compound	space group	system	method	remark	computed band gap [eV]
Pb5Se3Te2	Immm	external pressure of 4 GPa	TASK	-	1.03
Ba3Zn2P4	C2/m	-	DFT-PBEsol	-	0.00
Ni2CuZn5	I4/mmm	-	DFT-HSE06	-	0.00
Ta3MoW4	P4/mmm	-	optB88-vdW	-	0.00
Sc6TaVO2	Fm-3m	-	DFT-HSE06	-	0.00
ScNbRh4	F-43m	-	WC	-	0.00
Mg2Cd2Zn2SeS5	P1	-	r2SCAN+D3(BJ)	-	2.44
TiGe	P2_13	-	DFT-PBEsol	-	0.00
In3Al3NP5	P3m1	ε = +1.5% along [1-100], all other strain components zero	r2SCANh	doubtful	0.25
HfZr3O8	P2/m	-	DFT-HSE06	-	5.29
MoSnO4	P213	-	r2SCAN+SOC	-	3.19
MgSiSe3	R-3	-	N12-SX	-	1.65